[r2SCAN+rVV10] BN (space group P6₃/mmc), layered hexagonal structure, uniaxial tension along [2-1-10], other stresses relaxed (remark: past the first instability in r2SCAN+rVV10): minimum B–N distance at maximum stress among atoms that are neighbors in the unstrained crystal = 1.38 Å, length of the longest original B–N bond at the stress maximum = 1.85 Å